DFT results

r2SCAN+U run on Ca3Ge3Mo2O12 (Ia-3d) (remark: without LO-TO splitting) finished: highest-frequency Γ mode without LO–TO splitting = 816 cm^-1
r2SCAN+rVV10 run on BaAu2GeSe2S2 (C2, no. 5) (remark: without LO-TO splitting) finished: highest-frequency Γ mode without LO–TO splitting = 361 cm^-1
r²SCAN run on LaNiSb2 (P4/nmm) (remark: has imaginary modes; without LO-TO splitting) finished: highest-frequency Γ mode without LO–TO splitting = 203 cm^-1
r2SCAN+U run on NiInO3 (Pnma, no. 62) (remark: has imaginary modes; without LO-TO splitting) finished: highest-frequency Γ mode without LO–TO splitting = 613 cm^-1